Crystal & Case & Method & Remark & Core-level Mg 2p3/2 binding-energy shift (relative to the substrate's own line) [eV] & Initial-state part of the Mg 2p3/2 shift (relative to the substrate's own line) [eV] & Final-state (screening) part of the Mg 2p3/2 shift (relative to the substrate's own line) [eV] \\
\hline
bare (100) face of MgO & surface Mg atom (bonded to 5 O; 2.2 Å below the adsorbate-free surface's top heavy atom) beside intact adsorbed SiCl4, surface coverage 0.71 nm⁻² & r²SCAN ΔSCF on r²SCAN+rVV10 geometries & its lab check passed, but had no case like this; a bond of the surface opens & 0.49 & 0.50 & -0.01 \\